First-principles data

the reaction PtCl2(CO)2* → PtCl2(CO)* + CO* on Si-terminated PtSi(011) (axes b < a < c) was studied in r2SCAN+rVV10//rev-vdW-DF2 (remark: the same calculation in rev-vdW-DF2 missed its lab check; a pose with a barely broken bond is lower; it probably has a faster way to split; only an estimate, as no saddle converged), where its activation energy (Ea) relative to the adsorbed reactant state equals 0.07 eV.
an isolated pair of neutral Re and Bi atoms (lowest electronic state found, relative to the separate atoms) was studied in scalar-relativistic CCSD(T) (remark: not checked against measurements; lacks spin-orbit coupling, which matters here), where its pair potential V(r) at r = 1.2 Å equals 157.8 eV, its pair potential V(r) at r = 1.3 Å equals 104.5 eV, its pair potential V(r) at r = 1.4 Å equals 69.70 eV, its pair potential V(r) at r = 1.5 Å equals 46.91 eV, its pair potential V(r) at r = 1.6 Å equals 30.84 eV and its pair potential V(r) at r = 1.8 Å equals 11.93 eV.